First-principles data

Crystal	Space group	Case	Theory	Remark	Result
N(CH3)3 adsorbed on the Ir(111) surface	-	-	rev-vdW-DF2	-	shortest bond from adsorbate N to surface Ir 2.26 Å; C-N bond length within the adsorbate 1.49 Å
dissociative attachment of a free electron to ReO3F (gas phase, products ReO2F⁻ and O)	-	-	r²SCAN-D4//ωB97X-D3(BJ)	not checked against measurements	thermochemical threshold energy at 0 K 4.28 eV
an isolated pair of neutral Cl and Lu atoms	-	lowest electronic state found, head-on collision, by centre-of-mass energy	scalar-relativistic ωB97M-V	not checked against measurements	distance of closest approach (at 1 eV) 1.739 Å; distance of closest approach (at 3 eV) 1.683 Å; distance of closest approach (at 10 eV) 1.546 Å; distance of closest approach (at 30 eV) 1.338 Å; distance of closest approach (at 100 eV) 1.057 Å; distance of closest approach (at 300 eV) 0.817 Å
zinc oxide	-	Bi on the Zn site	r²SCAN with HSE06 band edges	a further charge may be stable	highest stable charge 1 e; lowest stable charge 0.00 e
short-circuited metal-insulator-metal stack (metal: Al(111), insulator: wurtzite Al0.67Sc0.33N(0001))	-	8 cation planes thick, ordered alloy with zigzag chains of the rarer cation, fcc Al strained to fit the film, abrupt single-domain model, with 1 N added for each outermost cation at its top interface	LDA on r²SCAN+rVV10 geometries	not checked against measurements; an electrode reconstructed; a band edge is near the Fermi level in r2SCAN+rVV10, so carriers may spill into the film; such voltages were far off in lab checks, mostly with the wrong sign	built-in voltage (top electron barrier minus bottom, at zero displacement field) -0.09 V
the reaction MoOF* → MoF* + O* on Mo(110)	-	-	rev-vdW-DF2	-	Mo-O distance in the transition state (breaking bond) 3.62 Å; magnitude of the transition state's imaginary frequency (rigid slab) 28 cm-1; net Bader charge on the adsorbate in the transition state -1.16 e; zero-point correction to the forward barrier -0.01 eV
rearranged form of bare monoclinic HfO2(001)	-	recoil ejection of O from the surface, outermost O atom with 2 O-Hf bonds to the surface, recoil along the outward surface normal, 1.06 nm² cell, 0 K	r²SCAN+rVV10 on r²SCAN geometries	not checked against measurements	frozen-atom removal energy (to take neutral O far away with every atom frozen) 9.76 eV
IGZO	P2/m	Sn on the In site paired with an In vacancy, Ga and Zn ordered in rows, charge -1, spin 1/2, on the In site with 6 O at a mean 2.19 Å and the In site with 6 O at a mean 2.19 Å, about C1 symmetry, nucleus: In with 6 O at 2.14 to 2.22 Å, 5.07 Å from the atom with the most spin	DD-PBE0 on HSE06 geometries	the isotropic part lacks core polarization	isotropic ¹¹⁵In hyperfine coupling a -5.11 MHz; axial ¹¹⁵In hyperfine coupling b (A∥ = a + 2b) 0.25 MHz
Rh(OAc)(g) + e⁻ → Rh(g) + OAc⁻(g)	-	-	PBE0-D3(BJ)//ωB97X-D3(BJ)	not checked against measurements; a ground state's spin is unsure; an atom's spin-orbit lowering may be too small	thermochemical threshold energy at 0 K 0.36 eV
SrTiO3 (perovskite, 8 f.u.) with 1 Mg-for-Ti and 2 Nb-for-Ti substitutions	-	minimum-energy configuration among those sampled, fully optimized, P1 symmetry, a ≤ b ≤ c in pseudocubic notation	r²SCAN+rVV10	not checked against measurements; its symmetry isn't settled	lattice constant a 3.912 Å; lattice constant b 3.913 Å; lattice constant c 3.967 Å; volume per formula unit 60.73 Å³; mean bond angle at the anions that join octahedra 170.8 degrees
gas-phase ion-pair formation e⁻ + TiCpH → TiCp⁺ + H⁻ + e⁻	-	-	B2GP-PLYP-D3(BJ)//ωB97X-D3(BJ)	not checked against measurements	thermochemical threshold energy at 0 K 8.12 eV
tin triphosphide	R-3m	r2SCAN-optimized geometry	HSE06 + Boltzmann transport with a constant mean free path	the same calculation in r2SCAN missed its lab check	apparent carrier density from the size of the mean Hall coefficient at 295 K 2.67 ×10²² cm⁻³; Hall mobility at 295 K per nm of mean free path 0.859 cm²/(V s)